Computed values

Within r2SCAN meta-GGA, a Zn atom (bonded to 4 O; 3.58 Å from the defect) at interstitial H (charge -1; as a hydroxyl; nearest metals Zn at 2.5 Å, Zn at 2.5 Å, Zn at 2.8 Å, Zn at 2.9 Å and Ga at 3.0 Å) in amorphous Ga-Zn oxide (Ga:Zn = 1:5) (remark: such values missed their lab check; a learned potential made the glass; metals trap two of the electrons, and in HSE06 such forms are almost never as stable as charge +1; includes a lasting rearrangement of the glass; the sign means little, as η is near 1) is found to have a quadrupole coupling C_Q of ⁶⁷Zn of 14.6 MHz and a field-gradient asymmetry η of 1.